When an adsorbed In monomer on the clean (0001) surface of beta-Si3N4 is calculated with r²SCAN+rVV10 (remark: the surface is metastable, as it has a lower form), the minimum adatom–N distance at the TS of the lowest-barrier hop is 2.44 angstrom, the adatom height at the transition state of the easiest hop, relative to the clean surface's outermost atom is 1.20 angstrom, the q_Bader(TS), lowest-barrier hop is 0.70 e and the abs(μ_spin) on the adatom (Hirshfeld, easiest-hop saddle) is 0.08 Bohr magnetons.

We ran optB88-vdW//rev-vdW-DF2 on the reaction Ta(CO)2* → Ta(CO)* + CO* on N-terminated ε-TaN(10-11) (remark: this method puts whole depositions too far uphill) and found that its reaction energy at infinite separation of the adsorbed species is 0.81 eV.

We ran optB86b-vdW on r²SCAN geometries on a substitutional Sb impurity at the Hf site (Sb_Hf) in hafnium nitride (HfN) in Fm-3m (remark: not checked against measurements) and found that its dissolution energy of Sb with elemental bulk Sb and Hf as reference states is 7.19 eV.

When an O atom (bonded to 3 Ga at 1.83 to 2.04 Å) (the lower in coupling of 2 such) in amorphous In-Ga mixed oxide with a molar In-to-Ga ratio of 1:5 (no defects, quench #3) is calculated with LAK on r²SCAN geometries (remark: such values missed their lab check; a learned potential made the glass), the electric quadrupole coupling constant C_Q of the O-17 nucleus is 5.13 MHz.

We ran PBEsol on r²SCAN geometries on interstitial Nb (Nb_i) diffusion in N3Ta4 in I4/mmm (vacancy-ordered rock-salt structure) (remark: not checked against measurements) and found that its in-plane migration barrier, (001) plane is 2.20 eV, its Em (3D) is 3.04 eV and its highest saddle-point energy along the Nb diffusion path relative to bulk Nb is 10.95 eV.

When K diffusing by the vacancy mechanism in niobium (Nb) in Im-3m (substitutional on the Nb site, paired with V_Nb) is calculated with PBEsol on r²SCAN geometries (remark: the same calculation in r2SCAN missed its lab check on differences between solutes), the Ea for diffusion, equilibrium cv is 2.76 eV and the activation energy of diffusion at a fixed vacancy concentration is -0.10 eV.

When a Si atom (bonded to 1 Cl at 2.07 Å, 2 Si at 2.36 to 2.43 Å and 1 Ge at 2.41 Å; bonded to the added Cl; 0.5 Å into the Si0.75Ge0.25 from the Si0.75Ge0.25/SiO2 interface at the channel's upper face) at a Si dangling bond (backed by two Si and one Ge) with added Cl (charge 0; 0.5 Å into the amorphous SiO2 from the Si0.75Ge0.25/SiO2 interface at the channel's upper face) in a stack of HfO2 with an interfacial layer of SiO2 on Si0.75Ge0.25(001) strained to match silicon is calculated with HSE06 (remark: one small model of the interface; the alloy is an ordered stand-in), the q_IAO(Si) in the ground state is 0.31 e.

When the etch step *TaOF2 + *F → TaOF3(g) (the Ta is an adatom, and takes F from the terrace) on Ta(110) + 7.3 F nm⁻² (terrace) (surface unit cell of 1.23 nm²) is calculated with rev-vdW-DF2//r²SCAN+rVV10 (remark: not checked against measurements; the saddle may be that of another motion), the reverse activation barrier relative to the adsorbed products is 0.09 eV.

When the band of the Si-H stretch of SiH bonded to three Si (2 modes per cell) beside the reacting site before the step PH3(g) → PH2* + H* (at two bonded surface atoms (bare Si and bare Si)) on otherwise H-covered Si(110) (1.3 nm² cell) is calculated with r²SCAN+rVV10 (remark: not checked against measurements), the infrared band strength per cell for out-of-plane polarisation is 21 km/mol.

When Sc on Al's site next to a vacancy of Al in wurtzite AlN in P63mc (charge -1, spin 1, about Cs symmetry, nucleus: N with 3 Al at 1.87 to 1.89 Å, with the most spin, mean of 2 alike) is calculated with HSE06, the spin-up minus spin-down p occupation in the atom's PAW sphere is 0.509 electrons.

When an O atom (bonded to 2 Ga and 1 Zn; 3.58 Å from the defect) at an O vacancy (charge +2; the missing O was bonded to 2 Ga and 1 Zn; nearest metals Ga at 1.8 Å, Zn at 2.3 Å, Ga at 2.4 Å, Ga at 3.1 Å and Ga at 3.1 Å) in amorphous Ga-Zn mixed oxide with a molar Ga-to-Zn ratio of 2:1 is calculated with LAK on r²SCAN geometries (remark: such values missed their lab check; a learned potential made the glass), the electric quadrupole coupling constant C_Q of the O-17 nucleus is 5.21 MHz.

We ran r²SCAN+rVV10 on the band of the bend of OH bonded to Si (mixed with the Si-O stretch of OH bonded to Si; motion of the slab's own bonds; 4 modes per cell) at the reacting site after the step O-SiMe3* + SiCl4 → O-SiCl3* + SiMe3Cl (earlier: SiMe3(NMe2) binds at O-H and loses NMe2 as HNMe2) on α-cristobalite SiO2(101) surface with 4.9 single silanol groups per nm² (1.6 nm² supercell) (remark: such values missed their lab check in r2SCAN+rVV10; the product may have lower forms) and found that its harmonic frequency ω of the band's lowest-frequency mode is 863 cm-1, its max. harmonic freq. in the band is 914 cm-1, its harmonic vibrational frequency for an electric field normal to the surface is 906 cm-1 and its harmonic frequency for in-plane polarization is 872 cm-1.